First-principles data

Mo((CH3)3CN)(N(CH3)2) adsorbed on Si-terminated hexagonal MoSi2(10-11) | rev-vdW-DF2 (remark: this method missed its lab check) | E$_f$ (vs. Mo(s), CH$_4$(g), NH$_3$(g), H$_2$(g)) 3.52 eV
wurtzite AlN (P63mc), Ru on Al's site, charge +1 | r2SCAN (remark: such values missed their lab check, which had only other elements) | Al 2p binding-energy shift from the defect-free crystal in the initial-state approximation (average of 3 atoms 3.0 Å from the defect center) 0.55 eV | Al 2p binding-energy shift from the defect-free crystal in the initial-state approximation (average of 7 atoms 3.2 Å from the defect center) 0.50 eV | initial-state shift in Al 2p core-electron binding energy (ΔCEBE) from its perfect-crystal value, for a single atom 4.8 Å from the defect center 0.59 eV
zinc blende GaP (No. 216), H atom occupying a P lattice site ($\mathrm{H_{P}}$), zero net charge, vacancy-interstitial-type complex with hydrogen off-center, concentration 1x10^20 cm^-3 | HSE06 (partly with r2SCAN force constants) + T-matrix and Boltzmann transport (remark: the same calculation in r2SCAN missed its lab check) | lattice thermal conductivity at 300 K with a boundary scattering length of 20 nm 5.49 W/(m·K) | lattice thermal conductivity at 300 K with a boundary scattering length of 100 nm 9.98 W/(m·K) | lattice thermal conductivity at 300 K with a boundary scattering length of 1000 nm 17.4 W/(m·K)
gas-phase reaction SiHCl$_3$ + HCOOH → SiHCl$_2$OCHO + HCl | r2SCAN-D4//ωB97X-D3(BJ) (remark: the same calculation in ωB97M-V missed its lab check on activation energies) | enthalpy barrier at 298 K with respect to the free reactants on the singlet potential energy surface 55.8 kJ/mol
hcp Ru(0001) / C54 TiSi2(001) junction, listed from the bottom up, matched at 3:1 surface cells, strained by up to 1%, close-packed rows parallel, with a the shortest axis and c the longest | PBEsol (remark: the same calculation in r2SCAN missed its lab check; an idealized interface) | work of adhesion between the lower Ru and the upper TiSi$_2$ 5.21 J m-2
an interstitial O at the 180° domain wall on (010) in polar orthorhombic (Pca21) Hf0.5Zr0.5O2, with the tetragonal pattern reversed and the polar layers in register, which is locally Pbca, cations ordered in planes that alternate along c, charge -2, defect at (0, 0, 0.5) of the non-polar parent's cell, one defect per 53 Å² of wall | r2SCAN+rVV10 (remark: not checked against measurements; the defect partly reverses its neighbours; the defect changes its form as the wall passes; uncorrected for its images' field, which can attract the wall) | abs(ΔE) between the two domains 0.000 eV
diffusion of the Sc vacancy along the coincidence interface of Al3Sc(111) with Ta-terminated WC-type TaN(0001), near-coincidence 1:4 cell, rotated through 0°, TaN layer under -1.6% and -1.6% in-plane strain | r2SCAN (remark: this method missed its lab check; an idealized interface) | E$_m$ along [10-1] 3.38 eV | E$_m$ along [-12-1] 3.38 eV | lowest activation energy for migration along the boundary minus that in the bulk -0.49 eV | migration barrier in the easiest direction minus the bulk's, plus the segregation energy -0.25 eV
the aqueous oxidation of the Si-Si bond of Si(OH)3-SiH3 (a cluster model of silicon) by H2O2, 2 further explicit waters, etchant at 1 mol/L, multistep oxidation | ωB97M-V/C-PCM//B3LYP-D4 (remark: this method missed its lab check) | reactant-complex free energy at 25 °C, referenced to the free reactants 15.9 kJ/mol | relative Gibbs energy of intermediate 1 (adduct, 25 °C, separated reactants = 0) 86.8 kJ/mol | second-intermediate free energy referenced to the free reactants (adduct, 25 °C) 54.8 kJ/mol | Gibbs energy of the third transition state relative to the separated reactants (Si-O forms, Si-Si breaks, O-O breaks and H transfer, 25 °C) 91.8 kJ/mol | free energy of the product complex with respect to the isolated reactants at 25 °C -543.3 kJ/mol
bare C54-phase TiSi$_2$(001), reaction Mo(cht)(CO)3 → C10H7MoO3* + H* (by C-H scission; Mo(cht)(CO)3 = tricarbonyl(cycloheptatriene)molybdenum), at a gas pressure of 10 Pa, in a 1.57 nm² simulation cell | transition-state theory on rev-vdW-DF2//r2SCAN+rVV10 (remark: this method missed its lab check on sticking probabilities; a lower path may exist; a lower, reacted state exists; includes a rearrangement of the surface; other bonds change too; the adsorbed molecule has a nearly broken bond; the slab has a lower form) | k$_B$ T² d ln k/dT for the reaction from the adsorbed state at 250 °C 0.93 eV | log10 of the forward rate constant from the adsorbed state (s⁻¹) at 250 °C 1.7
rock salt MgO, Sn atom occupying a Mg lattice site ($\mathrm{Sn_{Mg}}$), under the most favourable growth conditions for the dopant, Δμ_Sn = 0 eV and Δμ_Mg = -3.1 eV relative to the elemental phases | r2SCAN with HSE06 band edges (remark: an unsure finite-size correction; not checked against measurements) | E$_{form}$ at the VBM (q = +2) -4.91 eV | formation energy (E$_F$ = E$_g$/2) 1.62 eV
gallium–rhodium neutral-atom pair in isolation, lowest-energy state found, μ > 0 for Rh(δ+) polarity | scalar-relativistic r2SCAN | net electric dipole at a pair distance of 1.3 Å 1.16 D | net electric dipole at a pair distance of 1.4 Å 1.08 D | net electric dipole at a pair distance of 1.5 Å 0.99 D | net electric dipole at a pair distance of 1.6 Å 0.97 D | net electric dipole at a pair distance of 1.8 Å 1.03 D | net electric dipole at a pair distance of 2 Å 1.09 D
ZrO$_2$ in the antipolar Pbca phase with Si substituting on 3.12% of cation sites and uncompensated V_O on 1.56% of O sites, fully relaxed, single Zr$_{31}$SiO$_{63}$ SQS | HSE06 on r2SCAN+rVV10 geometries (remark: not checked against measurements) | calculated E$_{gap}$ (counting any defect levels) 2.83 eV
silicon–tin neutral-atom pair in isolation, lowest electronic state found, relative to the separated-atom limit | scalar-relativistic Hartree-Fock (remark: not checked against measurements) | pair interaction energy at an interatomic distance of 1.3 Å 33.90 eV | pair interaction energy at an interatomic distance of 1.4 Å 23.25 eV | pair interaction energy at an interatomic distance of 1.5 Å 15.88 eV | pair interaction energy at an interatomic distance of 1.6 Å 10.68 eV | pair interaction energy at an interatomic distance of 1.8 Å 4.429 eV | pair interaction energy at an interatomic distance of 2 Å 1.004 eV
gas-phase dissociative ionization e⁻ + Et2O → CH3CHOCH2CH3 + H⁺ + 2 e⁻, parent molecule: diethyl ether | ωB97M-V//ωB97X-D3(BJ) | E$_{th}$ (thermochemical, 0 K) 17.44 eV
wurtzite AlN alloyed with Zn and Ti at 4.17% and 4.17% of the cation sites, respectively, zero stress, one Al$_{44}$Zn$_2$Ti$_2$N$_{48}$ SQS supercell, coherent switching path through the planar layered-hexagonal structure | PBEsol (remark: the same calculation in r2SCAN+rVV10 missed its lab check; real films switch at far lower fields) | intrinsic E$_c$ from the steepest slope of the path (forward) 24.6 MV/cm | intrinsic coercive field from max. dE/dP along the path, backward switching 24.3 MV/cm
amorphous Si3N4 with 4.3 NH2 and 4.3 NH per nm², reaction [C2HN3]H* + RuO4 → [C2HN3]ORuO2(OH)* at a full inhibitor layer of 1,2,4-triazole (bound by triazole + NH2* → C2H2N3* + NH3; 3.4 per nm²), less one molecule per cell,, 1.16 nm² cell, gas at 10 Pa | transition-state theory on r2SCAN+rVV10 (remark: not checked against measurements; its edge-sharing tetrahedra may be unusually reactive; one patch of a glass that a learned potential made; the slab has a lower form; with estimated vibrations) | log10 of the net turnover frequency in s⁻¹ at 150 °C, neglecting competing reactions -5.6 | log10 of the net turnover frequency in s⁻¹ at 250 °C, neglecting competing reactions -4.5 | log10 of the net turnover frequency in s⁻¹ at 350 °C, neglecting competing reactions -3.7